Computed values

* C5H5CuN6O [P21/c, No. 14]: r2SCAN+rVV10 mean Bader basin volume (Cu) 13.0 Å³, mean Bader basin volume (C) 8.3 Å³, mean Bader basin volume (O) 17.4 Å³, mean Bader basin volume (N) 14.1 Å³, mean Bader basin volume (H) 4.4 Å³
* SrAg2Rb2Br6 [C2/m, No. 12]: r2SCAN+rVV10 electron mass (at 12° from a) 0.37 m_e, electron mass (along b) 0.38 m_e, electron mass (at 12° from the normal to the ab plane) 0.49 m_e